Calculated properties

Ag₃Zn₂F₇ (I4/mmm, tetragonal)
functional: r2SCAN meta-GGA
bulk-to-shear modulus ratio: 5.02
longitudinal sound velocity: 4.21 km s⁻¹
S-wave velocity VS: 1.67 km s⁻¹
average speed of sound: 1.89 km s⁻¹
ΘD: 239 K
minimum lattice thermal conductivity: 0.75 W/(m·K)

BaLaSb (I4/mmm, tetragonal)
functional: r2SCAN+rVV10
remark: metallic, and in good metals electrons carry most of the heat
bulk-to-shear modulus ratio: 2.00
longitudinal sound velocity: 3.14 km s⁻¹
S-wave velocity VS: 1.72 km s⁻¹
average speed of sound: 1.92 km s⁻¹
ΘD: 170 K
minimum lattice thermal conductivity: 0.32 W/(m·K)

MnCo₂ (P-3m1, trigonal)
functional: r2SCAN meta-GGA
remark: metallic, and in good metals electrons carry most of the heat
bulk-to-shear modulus ratio: 1.93
longitudinal sound velocity: 5.83 km s⁻¹
S-wave velocity VS: 3.22 km s⁻¹
average speed of sound: 3.59 km s⁻¹
ΘD: 469 K
minimum lattice thermal conductivity: 1.3 W/(m·K)

Y₃Cu₂ (P4/mbm, tetragonal)
functional: r2SCAN meta-GGA
remark: metallic, and in good metals electrons carry most of the heat
bulk-to-shear modulus ratio: 2.44
longitudinal sound velocity: 4.20 km s⁻¹
S-wave velocity VS: 2.16 km s⁻¹
average speed of sound: 2.42 km s⁻¹
ΘD: 251 K
minimum lattice thermal conductivity: 0.58 W/(m·K)

Ni₄Au₂Si₇ (C2/m, monoclinic)
functional: r2SCAN meta-GGA
remark: metallic, and in good metals electrons carry most of the heat
bulk-to-shear modulus ratio: 2.29
longitudinal sound velocity: 5.88 km s⁻¹
S-wave velocity VS: 3.09 km s⁻¹
average speed of sound: 3.45 km s⁻¹
ΘD: 429 K
minimum lattice thermal conductivity: 1.2 W/(m·K)

Ca₃Ni₄In₂ (C2/m, monoclinic)
functional: r2SCAN meta-GGA
remark: metallic, and in good metals electrons carry most of the heat
bulk-to-shear modulus ratio: 2.83
longitudinal sound velocity: 4.31 km s⁻¹
S-wave velocity VS: 2.11 km s⁻¹
average speed of sound: 2.37 km s⁻¹
ΘD: 259 K
minimum lattice thermal conductivity: 0.64 W/(m·K)

Ba6PtAg2 (P21/c)
functional: r2SCAN meta-GGA
remark: metallic, and in good metals electrons carry most of the heat
bulk-to-shear modulus ratio: 2.46
longitudinal sound velocity: 2.11 km s⁻¹
S-wave velocity VS: 1.08 km s⁻¹
average speed of sound: 1.21 km s⁻¹
ΘD: 101 K
minimum lattice thermal conductivity: 0.19 W/(m·K)

Ca₂CoNi₃Ge₄ (P-4m2, tetragonal)
functional: r2SCAN meta-GGA
remark: metallic, and in good metals electrons carry most of the heat
bulk-to-shear modulus ratio: 2.12
longitudinal sound velocity: 5.20 km s⁻¹
S-wave velocity VS: 2.80 km s⁻¹
average speed of sound: 3.12 km s⁻¹
ΘD: 368 K
minimum lattice thermal conductivity: 0.94 W/(m·K)

Co₂AlSi (Fm-3m, cubic)
functional: r2SCAN meta-GGA
remark: metallic, and in good metals electrons carry most of the heat
bulk-to-shear modulus ratio: 1.81
longitudinal sound velocity: 7.61 km s⁻¹
S-wave velocity VS: 4.29 km s⁻¹
average speed of sound: 4.78 km s⁻¹
ΘD: 643 K
minimum lattice thermal conductivity: 1.8 W/(m·K)

Ba₂InGe (P2₁/m, monoclinic)
functional: r2SCAN meta-GGA
bulk-to-shear modulus ratio: 1.60
longitudinal sound velocity: 3.17 km s⁻¹
S-wave velocity VS: 1.85 km s⁻¹
average speed of sound: 2.05 km s⁻¹
ΘD: 183 K
minimum lattice thermal conductivity: 0.34 W/(m·K)

FePt₆In (P4/mmm, tetragonal)
functional: r2SCAN meta-GGA
remark: metallic, and in good metals electrons carry most of the heat
bulk-to-shear modulus ratio: 3.05
longitudinal sound velocity: 4.30 km s⁻¹
S-wave velocity VS: 2.05 km s⁻¹
average speed of sound: 2.31 km s⁻¹
ΘD: 276 K
minimum lattice thermal conductivity: 0.76 W/(m·K)

TaCoGe (Pnma)
functional: r2SCAN meta-GGA
remark: metallic, and in good metals electrons carry most of the heat
bulk-to-shear modulus ratio: 2.00
longitudinal sound velocity: 5.56 km s⁻¹
S-wave velocity VS: 3.04 km s⁻¹
average speed of sound: 3.39 km s⁻¹
ΘD: 421 K
minimum lattice thermal conductivity: 1.1 W/(m·K)

ZnCrTeO₆ (P-31c, trigonal)
functional: r2SCAN meta-GGA
bulk-to-shear modulus ratio: 2.36
longitudinal sound velocity: 6.25 km s⁻¹
S-wave velocity VS: 3.25 km s⁻¹
average speed of sound: 3.64 km s⁻¹
ΘD: 490 K
minimum lattice thermal conductivity: 1.5 W/(m·K)

CrRuAs (P-62m)
functional: r2SCAN meta-GGA
remark: metallic, and in good metals electrons carry most of the heat
bulk-to-shear modulus ratio: 2.06
longitudinal sound velocity: 5.81 km s⁻¹
S-wave velocity VS: 3.15 km s⁻¹
average speed of sound: 3.52 km s⁻¹
ΘD: 428 K
minimum lattice thermal conductivity: 1.1 W/(m·K)

Sc3ZrAg2 (P4/mmm)
functional: r2SCAN meta-GGA
remark: metallic, and in good metals electrons carry most of the heat
bulk-to-shear modulus ratio: 2.14
longitudinal sound velocity: 4.78 km s⁻¹
S-wave velocity VS: 2.57 km s⁻¹
average speed of sound: 2.87 km s⁻¹
ΘD: 308 K
minimum lattice thermal conductivity: 0.72 W/(m·K)

CuCrF₆ (R-3, rhombohedral)
functional: r2SCAN+U
bulk-to-shear modulus ratio: 1.15
longitudinal sound velocity: 5.33 km s⁻¹
S-wave velocity VS: 3.38 km s⁻¹
average speed of sound: 3.71 km s⁻¹
ΘD: 496 K
minimum lattice thermal conductivity: 1.4 W/(m·K)

Sc2Pd3Ag3 (P63/mmc)
functional: r2SCAN meta-GGA
remark: metallic, and in good metals electrons carry most of the heat
bulk-to-shear modulus ratio: 3.24
longitudinal sound velocity: 4.48 km s⁻¹
S-wave velocity VS: 2.10 km s⁻¹
average speed of sound: 2.36 km s⁻¹
ΘD: 275 K
minimum lattice thermal conductivity: 0.74 W/(m·K)

Zr₂RhZn₂In₆ (P4/mmm, tetragonal)
functional: r2SCAN meta-GGA
remark: metallic, and in good metals electrons carry most of the heat
bulk-to-shear modulus ratio: 1.95
longitudinal sound velocity: 4.48 km s⁻¹
S-wave velocity VS: 2.47 km s⁻¹
average speed of sound: 2.75 km s⁻¹
ΘD: 300 K
minimum lattice thermal conductivity: 0.70 W/(m·K)

Mg₂TaNi₃Sb₃ (Cc, monoclinic)
functional: r2SCAN meta-GGA
bulk-to-shear modulus ratio: 1.56
longitudinal sound velocity: 5.13 km s⁻¹
S-wave velocity VS: 3.02 km s⁻¹
average speed of sound: 3.35 km s⁻¹
ΘD: 380 K
minimum lattice thermal conductivity: 0.90 W/(m·K)

Y₂AgIn₃ (Pmm2, orthorhombic)
functional: r2SCAN meta-GGA
remark: metallic, and in good metals electrons carry most of the heat
bulk-to-shear modulus ratio: 1.68
longitudinal sound velocity: 4.16 km s⁻¹
S-wave velocity VS: 2.40 km s⁻¹
average speed of sound: 2.66 km s⁻¹
ΘD: 273 K
minimum lattice thermal conductivity: 0.59 W/(m·K)

Ni(NH₃)₂Br₂ (C2/m, monoclinic)
functional: r2SCAN+U+rVV10
bulk-to-shear modulus ratio: 1.94
longitudinal sound velocity: 3.44 km s⁻¹
S-wave velocity VS: 1.90 km s⁻¹
average speed of sound: 2.12 km s⁻¹
ΘD: 277 K
minimum lattice thermal conductivity: 0.78 W/(m·K)

BaRhAgGe (P4/nmm)
functional: r2SCAN meta-GGA
remark: metallic, and in good metals electrons carry most of the heat
bulk-to-shear modulus ratio: 2.70
longitudinal sound velocity: 3.38 km s⁻¹
S-wave velocity VS: 1.69 km s⁻¹
average speed of sound: 1.89 km s⁻¹
ΘD: 193 K
minimum lattice thermal conductivity: 0.44 W/(m·K)

Ti₆TaAl₅ (Cmmm, orthorhombic)
functional: r2SCAN meta-GGA
remark: metallic, and in good metals electrons carry most of the heat
bulk-to-shear modulus ratio: 2.66
longitudinal sound velocity: 6.11 km s⁻¹
S-wave velocity VS: 3.06 km s⁻¹
average speed of sound: 3.43 km s⁻¹
ΘD: 403 K
minimum lattice thermal conductivity: 1.1 W/(m·K)

VCr₄Mn₅ (P4/mmm, tetragonal)
functional: r2SCAN meta-GGA
remark: metallic, and in good metals electrons carry most of the heat
bulk-to-shear modulus ratio: 1.21
longitudinal sound velocity: 5.43 km s⁻¹
S-wave velocity VS: 3.41 km s⁻¹
average speed of sound: 3.75 km s⁻¹
ΘD: 464 K
minimum lattice thermal conductivity: 1.2 W/(m·K)

Zr₆GaSn₂ (P-62m, hexagonal)
functional: r2SCAN meta-GGA
remark: metallic, and in good metals electrons carry most of the heat
bulk-to-shear modulus ratio: 1.78
longitudinal sound velocity: 5.29 km s⁻¹
S-wave velocity VS: 3.00 km s⁻¹
average speed of sound: 3.34 km s⁻¹
ΘD: 353 K
minimum lattice thermal conductivity: 0.79 W/(m·K)

SmZnTl (P63/mmc)
functional: r2SCAN meta-GGA
remark: metallic, and in good metals electrons carry most of the heat
bulk-to-shear modulus ratio: 1.42
longitudinal sound velocity: 3.69 km s⁻¹
S-wave velocity VS: 2.22 km s⁻¹
average speed of sound: 2.46 km s⁻¹
ΘD: 254 K
minimum lattice thermal conductivity: 0.55 W/(m·K)

GaVF₆ (R-3, rhombohedral)
functional: r2SCAN+U
bulk-to-shear modulus ratio: 0.85
longitudinal sound velocity: 4.83 km s⁻¹
S-wave velocity VS: 3.27 km s⁻¹
average speed of sound: 3.57 km s⁻¹
ΘD: 464 K
minimum lattice thermal conductivity: 1.2 W/(m·K)

LaMg₂Pt (Cmcm, orthorhombic)
functional: r2SCAN meta-GGA
remark: metallic, and in good metals electrons carry most of the heat
bulk-to-shear modulus ratio: 2.19
longitudinal sound velocity: 3.90 km s⁻¹
S-wave velocity VS: 2.08 km s⁻¹
average speed of sound: 2.32 km s⁻¹
ΘD: 241 K
minimum lattice thermal conductivity: 0.55 W/(m·K)

Ti4SiB (P4/mcc)
functional: r2SCAN meta-GGA
remark: metallic, and in good metals electrons carry most of the heat
bulk-to-shear modulus ratio: 1.47
longitudinal sound velocity: 8.14 km s⁻¹
S-wave velocity VS: 4.86 km s⁻¹
average speed of sound: 5.38 km s⁻¹
ΘD: 664 K
minimum lattice thermal conductivity: 1.7 W/(m·K)

Sr2NiGe3 (Pmm2)
functional: r2SCAN meta-GGA
remark: metallic, and in good metals electrons carry most of the heat
bulk-to-shear modulus ratio: 1.56
longitudinal sound velocity: 4.55 km s⁻¹
S-wave velocity VS: 2.68 km s⁻¹
average speed of sound: 2.97 km s⁻¹
ΘD: 308 K
minimum lattice thermal conductivity: 0.67 W/(m·K)

Y₃Zr (P-6m2, hexagonal)
functional: r2SCAN meta-GGA
remark: metallic, and in good metals electrons carry most of the heat
bulk-to-shear modulus ratio: 1.56
longitudinal sound velocity: 4.36 km s⁻¹
S-wave velocity VS: 2.57 km s⁻¹
average speed of sound: 2.84 km s⁻¹
ΘD: 271 K
minimum lattice thermal conductivity: 0.54 W/(m·K)

C₁₀H₈CoN₆O₄S₂ (P-1, triclinic)
functional: r2SCAN+rVV10
bulk-to-shear modulus ratio: 2.37
longitudinal sound velocity: 4.02 km s⁻¹
S-wave velocity VS: 2.09 km s⁻¹
average speed of sound: 2.34 km s⁻¹
ΘD: 315 K
minimum lattice thermal conductivity: 0.93 W/(m·K)